DFT results

1. thermal atomic layer deposition of Rh on Rh(111) from Rh(acac)(CO)2 and SiH4, with the metal precursor dosed first, doses: 10 Pa for 2 s then 100 Pa for 10 s, with 5 s purges, acac: acetylacetonate: a mean-field microkinetic model on r²SCAN+rVV10//rev-vdW-DF2 (worse than guessing on published processes) (remark: this model missed its lab check; the model has no sink for the precursor's carbon, so any that stays limits growth; saturation is unsure, as dense layers rebuild the surface; the slab's lower magnetic state isn't used; unlimited, CVD-like growth from an endless supply of gas, with solid Si favoured) net Rh growth per cycle (300 °C) 0.42 atoms/nm², net Rh growth per cycle (400 °C) 14 atoms/nm²
2. formation of SiIN(C(CH3)(NCH(CH3)2))(CH(CH3)2)* and I* from SiI2N(C(CH3)(NCH(CH3)2))(CH(CH3)2)* on the NiSi(111) surface terminated by Ni and Si atoms: harmonic transition-state theory on rev-vdW-DF2 (remark: this method missed its lab check on barriers; the surface itself rearranges; the saddle has no imaginary mode on a rigid slab; close to its periodic image, so may depend on the cell's size) log10 of the backward rate constant in s⁻¹ (300 °C, per site at unit coverages) 6.3
3. uncovered (111) face of iridium, surface Ir atom (bonded to 9 Ir, and to Cl of the adsorbate; level with the adsorbate-free surface's top heavy atom; one of 4 alike) beside reacted MoOCl4 (split into Cl3MoO (on Ir) and Cl (on Ir)), surface concentration Γ = 0.98 nm⁻²: PBEsol ΔSCF on r²SCAN+rVV10 geometries (remark: its lab check passed, but had no case like this; other products may be lower) core-level Ir 4f7/2 binding energy (from the Fermi level, calibrated to one measured line) 60.49 eV, core-level Ir 4f7/2 binding-energy shift (relative to the substrate's own line) -0.31 eV
4. rutile TiO2 codoped with 1 Al_Ti and 1 F_O per 8 f.u., epitaxial (110) film at a biaxial strain of -2%, most stable of the arrangements tested, Cm phase, in the ideal rutile frame with a ≤ b: r²SCAN+rVV10 (remark: not checked against measurements) lattice constant a 4.556 Å, lattice constant b 4.556 Å, lattice constant c 2.884 Å, volume per formula unit 29.90 Å³, largest deviation of a cell angle from 90° 2.7 degrees